{"compound": "CuSbTe", "space_group": "Pmn2₁", "method": "HSE06", "theoretical band gap [eV]": 0.00}
{"compound": "Li₂AgTaSe₂S₂", "space_group": "Fmm2", "method": "HSE06", "theoretical band gap [eV]": 2.27}
{"compound": "YBr₃ (yttrium bromide)", "space_group": "P6₃/m", "method": "HSE06", "theoretical band gap [eV]": 4.07}
{"compound": "La₂PdPtAl₂N₂", "space_group": "P2₁/m", "method": "r2SCAN", "theoretical band gap [eV]": 0.00}
{"compound": "Ru₈Si (ruthenium silicide)", "space_group": "I4/mmm", "system": "+1.2% uniaxial strain along [110]", "method": "HSE06", "theoretical band gap [eV]": 0.00}
{"compound": "SnO₂ (tin oxide)", "space_group": "Fd3̄m", "system": "-3.6% uniaxial strain along [110]", "measured": "unstrained SnO2 (rutile, P42/mnm): band gap = 3.7 eV", "method": "LDA (VWN)", "theoretical band gap [eV]": 1.90}
{"compound": "LiNO₃", "space_group": "R3̄c", "system": "+1.5% uniaxial strain along [1-100]", "method": "HSE06@PBE", "theoretical band gap [eV]": 5.23}
{"compound": "C₈H₆O₄", "space_group": "P1̄", "system": "at 1 GPa", "method": "PBEsol0", "theoretical band gap [eV]": 4.25}
{"compound": "HfSnPt2Te8", "space_group": "C2/m", "method": "HSE06", "theoretical band gap [eV]": 0.00}
{"compound": "HgS (mercury sulfide)", "space_group": "R3m", "measured": "HgS (P3121): band gap = 2.0 eV (red form)", "method": "HSE06", "theoretical band gap [eV]": 0.44}
{"compound": "CsMnNiCl₆ (cesium manganese nickel chloride)", "space_group": "P312", "method": "r2SCAN", "theoretical band gap [eV]": 0.00}
{"compound": "Li₄Sr₄Bi₃Sb (lithium strontium bismuth antimonide)", "space_group": "I4mm", "system": "-0.75% uniaxial strain along [100]", "method": "MVS", "theoretical band gap [eV]": 1.35}
{"compound": "SrTiSb₂ (strontium titanium antimonide)", "space_group": "R3̄m", "method": "MVS", "theoretical band gap [eV]": 0.00}
{"compound": "B1 YN", "system": "-0.8% biaxial strain in the (110) plane", "measured": "unstrained YN (Fm-3m): band gap = 1.5 eV", "method": "HSE06", "theoretical band gap [eV]": 1.04}
{"compound": "Si₂CSn", "space_group": "Ama2", "method": "PBEsol", "theoretical band gap [eV]": 0.00}
{"compound": "InSeS", "space_group": "P2₁/c", "method": "r2SCAN", "theoretical band gap [eV]": 1.66}